DFT results

With r2SCAN on r2SCAN+rVV10 geometries, we obtain for intact adsorbed Cl2 on bare monoclinic HfO2(-111) (coverage 0.76 per nm²) (remark: at best metastable, as a reacted form is lower) a ΔE<sub>vac</sub> (adsorbate-covered minus adsorbate-free surface) of -0.07 eV.
Calculations on the band of the O-H stretch of weakly hydrogen-bonded OH bonded to Si (the higher in wavenumber of 2 such; 3 modes per cell) at the reacting site before the step O-H* + SiMe3Cl → O-SiMe2Cl* + CH4 on (101)-oriented alpha-cristobalite SiO<sub>2</sub> with 4.9 Q3 Si-OH surface sites per nm² (slab model with a cell area of 1.6 nm²) with rev-vdW-DF2 (remark: not checked against measurements) yield a per-cell infrared absorption intensity for light polarized normal to the surface of 8.3 km/mol.